Computed values

crystal & symmetry & system & method & remark & result \\
\hline
Y$_{8}$Ti & No. 139 & (1 0 1) slab, film thickness 8.8 Å & DFT (r2SCAN) & - & surface energy 1.04 J m-2 \\
Ag$_{4}$Cu$_{3}$ & No. 107 & (1 0 0) slab, film thickness 5.6 Å & DFT (r2SCAN) & - & mean nearest-neighbor separation 2.577 Å; separation of the closest pair of atoms 2.396 Å \\
Cu$_{2}$RhSe$_{4}$ & No. 10 & substitutional chlorine on the selenium site (next to 2 Cu and 2 Rh), 1 of 16 replaced & DFT (r2SCAN) & - & lattice constant a 6.057 Å; unit-cell parameter b 3.799 Å; c-axis length 6.754 Å; doped-site bond distance d$_{avg}$, averaged over the 4 nearest neighbours 2.675 Å; relative change in mean atomic volume 2.195 % \\
AgIn2SbTe2 & Cmc21 & (010) surface, 11.8 Å film & HISS & - & EA 3.87 eV \\
PtCu$_{2}$Al$_{2}$ & No. 156 & neutral vacant platinum site, supercell size: 30 atoms, reference: pure elements & r²SCAN+SOC & doubtful: it includes the strain energy of another functional's geometry & formation enthalpy 3.12 eV \\
MnFe2PdNi2 & P4/mmm & (110) surface, 3.7 Å film & DFT (r2SCAN) & - & DOS near E$_{F}$ (about ±0.2 eV) 0.607 states/eV per atom; maximum local spin moment 4.095 μ_B \\
triclinic magnesium pyrovanadate & - & substitutional arsenic on the oxygen site (site 2 of 7), 7.14% As doping & revM11 & - & calculated electronic gap between occupied and empty levels 7.267 eV; net spin magnetisation per cell 1 μ_B; maximum local spin moment 0.931 μ_B \\
BaIr$_{2}$Sn$_{2}$ & No. 139 & (1 0 1) slab, film thickness 4.2 Å & DFT (r2SCAN) & - & DOS near E$_{F}$ (about ±0.2 eV) 0.411 states/eV per atom \\